Simulation summary

| formula | symmetry | system | method | remark | result |
|---|---|---|---|---|---|
| cubic Nb | Im-3m | interstitial boron atom (B_{i}), ground-state site, B–Nb coordination number 6, boron uptake from B2H6 with H2 evolution | DFT (r2SCAN) | this method missed its lab check on heats of solution | solution energy E_sol excluding zero-point energy 0.05 eV; ZPE-corrected solution energy -0.28 eV |
| film of HfO2 on SiO2-covered Si(001) | - | Hf atom (bonded to 5 O at 1.91 to 2.17 Å; 2.5 Å from the defect's centre; at the SiO2/HfO2 interface nearest the channel's upper face) at an O vacancy (charge 0; 0.9 Å into the amorphous SiO2 from the SiO2/HfO2 interface nearest the channel's upper face) in a stack | HSE06 ΔSCF | atoms' shifts narrowly missed their lab check; one small model of the interface; includes a wider rearrangement of the stack; its carriers may lie in a trap of the stack's own; atoms move off their sites; a lower structure may be missing; a final state kept from drawing electrons into an empty level; the frozen core made Hf's shifts 21% too large in test molecules | Hf 4f binding energy shift relative to the average inside the defect-free amorphous HfO2 0.25 eV |
| cubic BN | - | gold on the boron site (Au_{B}) | DD-RSH-CAM | - | photoluminescence linewidth at room temperature for recombination of a conduction-band electron with the defect in charge state 0 0.57 eV |
| N migration along the coincidence-lattice interface of Rh(111) with Si-terminated 3C-SiC(111) | - | near-coincidence 4:3 cell, rotated through 30°, SiC layer under 0.7% and 0.7% in-plane strain | RPBE | the same calculation in r2SCAN missed its lab check; an idealized interface | E_seg relative to the most stable bulk Rh site (negative = bound) -0.94 eV |
| hexagonal La2O3 | P-3m1 | zirconium on the lanthanum site next to silicon on the lanthanum site (Zr_{La}–Si_{La}), defect charge of +2 | DFT (r2SCAN) | such values missed their lab check | O 1s E_B(defective) − E_B(pristine) in the initial-state picture for an atom 5.0 Å from the defect centre 0.02 eV; O 1s E_B(defective) − E_B(pristine) in the initial-state picture for an atom 5.3 Å from the defect centre -0.22 eV |
| clean (0001) surface of cobalt | - | surface Co atom (bonded to 9 Co, and to Zn of the adsorbate; level with the adsorbate-free surface's top heavy atom; one of 3 alike) beside the adsorbed product of the step ZnEt* → Zn* + Et* (earlier: ZnEt2 dissociates at its bond to Et), surface concentration Γ = 1.19 nm⁻² | PBEsol ΔSCF on r2SCAN+rVV10 geometries | its lab check passed, but had no case like this; its calibration, in a metal, may not carry over; the product may have lower forms; about the mean of a spin-split line | Co 2p3/2 core-level binding energy relative to E_F (calibrated against one experimental peak) 778.19 eV |
| amorphous InGaZnO_x (In/Ga/Zn molar ratio 3/1/1) | - | O atom (bonded to 4 In; 3.64 Å from the defect) at an O vacancy (charge +2; the missing O was bonded to 2 In and 2 Zn; nearest metals In at 2.0 Å, In at 2.2 Å, Zn at 2.6 Å, Zn at 2.9 Å and Zn at 3.1 Å) | LAK on r2SCAN geometries | such values missed their lab check; a learned potential made the glass; includes a lasting rearrangement of the glass | ¹⁷O quadrupolar coupling constant C_Q -2.65 MHz |
| reaction Ir(Me-amd)(CO)2* → Ir(CO)2* + Me-amd* on Ir(111) precovered with 6.2 CH3 per nm² | - | 1.61 nm² cell, Me-amd: N,N'-dimethylacetamidinate | harmonic transition-state theory on r2SCAN+rVV10//rev-vdW-DF2 | the same calculation in rev-vdW-DF2 missed its lab check on clean surfaces' barriers; a lower path may have been missed; the saddle is mainly another motion than the bond's breaking; may be too fast, as any rise to the separated fragments isn't counted | log₁₀ of the forward rate constant k_f (s⁻¹) at 200 °C 0.7; log₁₀ of the forward rate constant k_f (s⁻¹) at 300 °C 2.6; log₁₀ of the forward rate constant k_f (s⁻¹) at 400 °C 3.9; base-10 logarithm of the reaction probability per incident gas molecule at 300 °C, if not blocked by the layer 0.0 |
| diffusion of the pair of substitutional Mg and a vacancy on Ni sites in bulk CsCl-type NiAl | - | - | RPBE | not checked against measurements | barrier to migration 2.42 eV |
| reaction Hf(N(CH3)2)3(Cp)* → Hf(N(CH3)2)2(Cp)* + N(CH3)2* on Si-terminated HfSi(210) (axes b < c < a) | - | - | harmonic transition-state theory on RPBE//rev-vdW-DF2 | DFT didn't follow the whole path; the reactant is unbound in this method, so this means little | log₁₀ of the forward rate constant k_f (s⁻¹) at 200 °C 5.0; log₁₀ of the forward rate constant k_f (s⁻¹) at 300 °C 6.2; log₁₀ of the forward rate constant k_f (s⁻¹) at 400 °C 7.1 |
| aqueous TaO(OH)2-OTaO(OH)2 + HF2⁻ reaction (Ta–O cleavage, Ta2O5 cluster model) | - | with 6 extra explicit water molecules and 1 M etchant, route where the new group first attaches to the metal | LC-ωPBE-D3(BJ)/SMD//B3LYP-D4 | this method missed its lab check; rough, as its top isn't a saddle; the metal has fewer neighbors than in many solids, so may react far more easily than its film; the metal may hold too few waters; ωB97M-V's barriers on metals are below measured ones; forms with a further bridge, which can be much lower, were left out | maximum Gibbs energy rise from the reactants or any minimum to a later transition state at 25 °C 66.1 kJ/mol; per-bond log10 TST rate (rate in s⁻¹) for 1 M etchant at T = 25 °C 1.2 |
| (110) face of bare copper | - | ordered monolayer of the thiol C18H38S (R-SH → RS* + ½ H2, R = octadecyl) | r2SCAN+rVV10 on rev-vdW-DF2 geometries | not checked against measurements; without the metal adatoms that real thiolates bind; a thicker slab binds a little more weakly; a small difference, which magnifies errors | differential reaction energy per molecule from 3.72 to 4.46 molecules/nm² (negative = favorable) -3.7 eV; differential reaction energy per molecule from 4.46 to 5.58 molecules/nm² (negative = favorable) -2.6 eV |
| Ga-Zn-O in the amorphous phase (Ga:Zn at. ratio 1:1) | - | Ga atom (with a share of the trapped electrons; neighbours O at 1.86, 1.90 and 1.98 Å; nearest metal Zn at 2.44 Å; 3.14 Å from the defect) at an O vacancy holding one H (charge -1; as H on metal; the missing O was bonded to 2 Ga and 1 Zn; nearest metals Zn at 1.7 Å, Ga at 1.9 Å, Zn at 2.5 Å, Zn at 3.0 Å and Ga at 3.1 Å) | DFT (r2SCAN) | such values missed their lab check; a learned potential made the glass; metals trap two of the electrons; includes a lasting rearrangement of the glass | NQCC C_Q for Ga-71 -27.0 MHz; asymmetry η_Q of the quadrupole coupling tensor 0.66 |
| non-crystalline In2O3 | - | O atom (of a hydroxyl; neighbours In at 2.14 Å (which has 5 O), In at 2.27 Å (6 O), In at 2.42 Å (6 O); H at 1.015 Å; 1.02 Å from the defect) at interstitial H (charge +1; as a hydroxyl; nearest metals In at 2.5 Å, In at 2.6 Å, In at 2.7 Å, In at 2.8 Å and In at 2.9 Å) | r2SCAN with a full core hole | such values missed their lab check; a learned potential made the glass | O K-edge absorption onset shift relative to the same atom without the defect 1.85 eV; O K-edge XAS spectral centroid relative to that of the same atom in the absence of the defect 1.25 eV |
| Ge | - | substitutional chromium (Cr_{Ge}), at the measured lattice, charge -1, spin 3/2, about C3v symmetry, nucleus: Ge with 4 Ge at 2.45 to 2.46 Å, 6.17 Å from the atom with the most spin, mean of 6 alike | hybrid DFT (HSE06) | may be spin-contaminated; sensitive to the k-mesh; the isotropic part lacks core polarization | isotropic component of the germanium-73 hyperfine tensor 1.40 MHz; anisotropic ⁷³Ge hyperfine coupling constant b (A∥ = a + 2b) 0.37 MHz |
| reaction SiH4* → SiH3* + H* on Si-terminated CoSi2(111) precovered with 2.7 Me-amd per nm² | - | 1.49 nm² cell, Me-amd: N,N'-dimethylacetamidinate | harmonic transition-state theory on r2SCAN+rVV10//rev-vdW-DF2 | the same calculation in rev-vdW-DF2 missed its lab check on clean surfaces' barriers; the layer rearranges into a lower form than its reference; the layer has a lower arrangement that the search missed; counts from the reactant's rearranged layer | log₁₀ of the forward rate constant k_f (s⁻¹) at 200 °C 7.1; log₁₀ of the forward rate constant k_f (s⁻¹) at 300 °C 7.9; log₁₀ of the forward rate constant k_f (s⁻¹) at 400 °C 8.4; log10 of the reverse reaction rate per site in s⁻¹ at unit coverages and 300 °C -0.8 |
| In-Ga-O in the amorphous phase (In:Ga at. ratio 1:2) | - | Ga atom (bonded to 4 O; 2.65 Å from the defect) at interstitial H (charge -1; as a hydroxyl; nearest metals Ga at 2.3 Å, Ga at 2.5 Å, Ga at 2.5 Å, Ga at 2.6 Å and In at 3.0 Å) | HSE06 on r2SCAN geometries | such values missed their lab check; a learned potential made the glass; metals trap two of the electrons, and in HSE06 such forms are almost never as stable as charge +1; includes a lasting rearrangement of the glass; the sign means little, as η is near 1 | NQCC C_Q for Ga-71 -25.7 MHz |
| an O vacancy with added S near the interface of amorphous HfO2 on amorphous InGaZn4O7 | - | 0.2 Å into the amorphous HfO2 from interface 1 | hybrid DFT (HSE06) | one site in one model; the defect moves or rebonds away from this site; its depth differs with its charge; this method missed its lab check | isotropic hyperfine coupling constant A_iso of the 33S nucleus with the most spin density, charge state +5 19.2 MHz |
| Ta interstitial in hydrogenated amorphous silicon nitride (a-SiN:H, 20 at.% H) | - | cell average, taking the minimum-energy configuration from each cell | PBEsol on r2SCAN geometries | not checked against measurements; the glass is a bond-switching model; this method may prefer other sites; the guest binds to a flaw of the glass in some cells | ε(4+/3+) − E_v 0.37 eV |
| BaF2 (111) surface | - | reaction Ba* + 2 F* + 2 H(Me2amd)(g) → Ba vacancy + Ba(Me2amd)2(g) + 2 HF(g) (Me2amd = N,N'-dimethylacetamidinate) at a top Ba atom (originally bonded to 7 F), 1.48 nm² surface cell | rev-vdW-DF2//r2SCAN+rVV10 | r2SCAN+rVV10 missed its lab check on which materials etch | total reaction energy per atom removed 6.94 eV |
| amorphous InGaZnO4 with 6.9 OH groups/nm² | - | Al atom (in C2H6AlO; bonded to O and C, and to 2 O of the surface) of the adsorbed product of the step O-AlEt2* + H2O → O-AlEt(OH)* + C2H6 (earlier: AlEt3 monomer binds at O-H and loses Et as C2H6), surface concentration Γ = 0.86 nm⁻² | PBEsol ΔSCF on r2SCAN+rVV10 geometries | its lab check passed, but had no case like this; one small patch, and a learned potential made the glass; the surface is metastable, as it has a lower form; its calibration, in a metal, may not carry over; the product may have lower forms | BE(Al 2p3/2) relative to E_vac of the surface prior to adsorption (single-line experimental calibration) 77.68 eV |
| Mg3CdTe4 | P-43m | As on Mg's site, an ordered alloy | hybrid DFT (HSE06) | - | As–Te nearest-neighbour bond length for charge 0 2.78 Å; As displacement from the ideal lattice site, charge state 0 0.64 Å; As–Te nearest-neighbour bond length for charge -1 2.80 Å; As displacement from the ideal lattice site, charge state -1 1.10 Å; As–Te nearest-neighbour bond length for charge -2 2.65 Å; As displacement from the ideal lattice site, charge state -2 2.08 Å |
| initially bare Ru(0001), then modified (added O: 1.3 per nm²) | - | recoil ejection of O from the surface, kick along the outward normal to the O atom, which has 3 O-Ru bonds to the surface and is outermost, 0.76 nm² cell at 0 K, one trajectory after a recoil of 6.549 eV | r2SCAN molecular dynamics | - | peak magnitude of the restoring force acting on the O recoil 4.70 eV/Å; oxygen height increase Δh at peak force 0.80 Å; angle between the flight direction and the surface normal as the O comes clear 5 degrees; tangential kinetic energy of the oxygen atom as it breaks free of the surface 0.00 eV; slab kinetic energy as the O atom clears the surface 0.26 eV; largest slab-atom displacement at the moment the ejected O comes clear 0.18 Å |
| cleavage by F⁻ ion in water of the Si-O bond linking Si(OH)3 and OSi(CH3)3 in a cluster model of a silylated oxide or low-k film | - | 3 additional explicit H₂O, etchant at 1 mol L⁻¹, associative reaction path | ωB97M-V/SMD//B3LYP-D4 | this method missed its lab check | maximum Gibbs energy rise from the reactants or any minimum to a later transition state at 25 °C 75.6 kJ/mol; per-bond log10 TST rate (rate in s⁻¹) for 1 M etchant at T = 25 °C -0.4; log_10 of the second-order transition-state theory rate constant per bond in M⁻¹ s⁻¹ (25 °C, dilute limit) -0.4 |
| amorphous In-Ga-Zn oxide (In:Ga:Zn = 2:3:1) | - | O atom (bonded to 2 In and 1 Ga; to 2 In, 1 Ga and 1 Zn without the defect; 3.06 Å from the defect) at an O vacancy (charge +2; the missing O was bonded to 1 In and 2 Ga; nearest metals Ga at 2.2 Å, In at 2.2 Å, Ga at 2.8 Å, Zn at 3.0 Å and In at 3.1 Å) | DFT (r2SCAN) | such values missed their lab check; a learned potential made the glass | ¹⁷O quadrupolar coupling constant C_Q 4.16 MHz; asymmetry η_Q of the quadrupole coupling tensor 0.86 |
| amorphous In-Zn oxide (In:Zn = 1:3) | - | O atom (bonded to 1 In and 3 Zn; 3.44 Å from the defect) at an O vacancy (charge 0; the missing O was bonded to 1 In and 3 Zn; nearest metals Zn at 1.8 Å, Zn at 1.9 Å, In at 2.2 Å, Zn at 2.8 Å and Zn at 3.4 Å) | DFT (r2SCAN) | such values missed their lab check; a learned potential made the glass | ¹⁷O quadrupolar coupling constant C_Q 0.88 MHz; asymmetry η_Q of the quadrupole coupling tensor 0.86 |
| Si(100)-(2×1):Cl with one Cl per dimer atom | - | etch step (*Si)2SnCl2 + Cl2(g) → (*Si)SnCl3 + *SiCl (Cl2 breaking the Sn-Si back bond; once the site has reacted with 1 Cl2; Sn in place of the reacting Si atom), 1.18 nm² surface cell | RPBE//r2SCAN+rVV10 | not checked against measurements; includes the strain of a crowded layer | adsorption energy E_ads before reaction (negative = exothermic) 0.10 eV |
| MgO | - | nitrogen on the oxygen site next to aluminum on the magnesium site (N_{O}–Al_{Mg}), charge +1, spin 1/2, about C2v symmetry, nucleus: Mg with 5 O at 2.10 to 2.11 Å and 1 N at 2.24 Å, 2.24 Å from the atom with the most spin | hybrid DFT (HSE06) | the isotropic part lacks core polarization | isotropic hyperfine constant a(²⁵Mg) 2.22 MHz; anisotropic ²⁵Mg hyperfine coupling constant b (A∥ = a + 2b) -0.17 MHz |
| tetragonal polymorph of Hf0.5Zr0.5O2 (P42/nmc) with 6.25% of its cation sites taken by Mg and 12.5% by Ta | - | cell and ions relaxed to zero stress, single Hf13Zr13Ta4Mg2O64 SQS cell | r2SCAN+rVV10 | the tetragonal cell is distorted, and is tetragonal only on average | V/N_cation 33.05 Å^3 |
| wurtzite AlN | P63mc | Re on Al's site, charge +3, spin 1/2, about Cs symmetry, nucleus: N with 1 Re at 1.88 Å and 3 Al at 1.99 to 2.01 Å, 1.88 Å from the atom with the most spin | r2SCAN on HSE06 geometries | - | ¹⁴N quadrupole coupling constant e²qQ/h -1.28 MHz; Voronoi spin population of the atom 0.079 electrons |
| splitting of the Sn–N bond of SnF3-NHSn(OH)3 (a molecular model of the oxidised surface of tin nitride) on reaction with H3PO4 in water | - | with 3 extra explicit water molecules and 1 M etchant, route where the new group first attaches to the metal | ωB97M-V/SMD//B3LYP-D4 | this method missed its lab check; includes the metal's uptake of water; the metal may hold too few waters; forms with a further bridge, which can be much lower, were left out | relative Gibbs energy of the pre-reactive complex (25 °C, separated reactants as zero) -164.7 kJ/mol; relative Gibbs energy of TS1 (Sn-O formation, 25 °C, separated reactants taken as zero) -139.9 kJ/mol; ΔG(separated reactants → intermediate) at 25 °C, with the bond still intact and a new ligand other than water on the metal -184.7 kJ/mol; Gibbs free energy of TS2 (Sn–N bond cleavage) relative to the separated reactants at 25 °C -97.2 kJ/mol; ΔG of the product complex vs. separated reactants (25 °C) -203.4 kJ/mol |
| bare wurtzite ZnO(10-10) | - | ordered monolayer of the alcohol C8H18O (R-OH → RO* + H*, R = octyl, H* on a surface anion), surface density 3.98 molecules per nm², 2 in each cell | r2SCAN+rVV10 on rev-vdW-DF2 geometries | this kind of calculation missed its lab check; such changes were mostly too negative; protons moved, so the layer isn't quite the equation's product | change in work function after coating, taken as the vacuum-level step with band bending neglected -0.93 eV |